Simulation summary

(101) surface of α-cristobalite SiO2 with a single-silanol density of 4.9 nm⁻², surface O atom (bonded to H and Si, and to Hf of the adsorbate; donating an H bond to O; level with the adsorbate-free surface's top heavy atom) beside the adsorbed product of the step O-HfCl3* + H → O-HfCl2* + HCl (earlier: HfCl4 binds at O-H and loses Cl as HCl), at a coverage of 0.61/nm² by r2SCAN on r2SCAN+rVV10 geometries (remark: the product may have lower forms) → Bader charge of O (ground state) -1.50 e, Bader charge of O (with the core hole, counting its charge) -1.10 e
fluorinated monoclinic HfO2(-111), with 18.3 F per nm², ligand transfer F* + PCl3 → Cl* + PFCl2, which hands Cl to a top Hf atom (originally bonded to 5 F and 3 O), 1.31 nm² cell by r2SCAN+rVV10 (remark: the starting site has a lower form; the surface is metastable, as it has a lower form) → zero-point correction to the activation barrier (from the adsorbed state) -0.02 eV, zero-point correction to the transition-state energy (relative to the separated reactants) 0.01 eV, zero-point correction to the adsorption energy before reaction 0.03 eV